Ru3CuAl2 (No. 156) by PET-OMAD-S (machine-learned potential) → single-crystal elastic constant C44 57.27 GPa, VRH Poisson's ratio 0.322, longitudinal sound speed in the polycrystalline material 5.798 km s⁻¹, isotropic aggregate VS 2.971 km s⁻¹, Debye temperature from elastic constants 415.3 K
BaGaAlS4 (P4/nbm) by PET-MAD-S 1.6 (machine-learned potential) → single-crystal elastic constant C44 17.96 GPa, VRH Poisson's ratio 0.258, longitudinal sound speed in the polycrystalline material 4.269 km s⁻¹, isotropic aggregate VS 2.438 km s⁻¹, Debye temperature from elastic constants 272.1 K
Y3Ru2Zn (No. 123) by PET-OMat-S (machine-learned potential) → single-crystal elastic constant C44 28.31 GPa, VRH Poisson's ratio 0.330, longitudinal sound speed in the polycrystalline material 4.189 km s⁻¹, isotropic aggregate VS 2.110 km s⁻¹, Debye temperature from elastic constants 255.5 K
Ga2Al5As5P2 (R3m) by PET-OMat-S (machine-learned potential) → single-crystal elastic constant C44 36.40 GPa, VRH Poisson's ratio 0.252, Vickers hardness (empirical model) 6.192 GPa, longitudinal sound speed in the polycrystalline material 5.778 km s⁻¹, isotropic aggregate VS 3.329 km s⁻¹, Debye temperature from elastic constants 388.2 K
LuSc2InN (No. 123) by PET-MAD-S 1.6 (machine-learned potential) → single-crystal elastic constant C44 71.49 GPa, VRH Poisson's ratio 0.212, longitudinal sound speed in the polycrystalline material 5.141 km s⁻¹, isotropic aggregate VS 3.109 km s⁻¹, Debye temperature from elastic constants 386.0 K
La2AlTe (No. 123) by DFT-HSE06 → single-crystal elastic constant C44 15.90 GPa
Hf2SnN MAX phase (No. 194) by SevenNet-0 (machine-learned potential) → single-crystal elastic constant C44 44.98 GPa, VRH Poisson's ratio 0.354, longitudinal sound speed in the polycrystalline material 4.088 km s⁻¹, isotropic aggregate VS 1.941 km s⁻¹, Debye temperature from elastic constants 253.4 K
LiZnAsO4 (No. 82) by SevenNet-l3i5+D3(BJ) (machine-learned potential) → single-crystal elastic constant C44 33.83 GPa, VRH Poisson's ratio 0.340, longitudinal sound speed in the polycrystalline material 4.703 km s⁻¹, isotropic aggregate VS 2.316 km s⁻¹, Debye temperature from elastic constants 328.6 K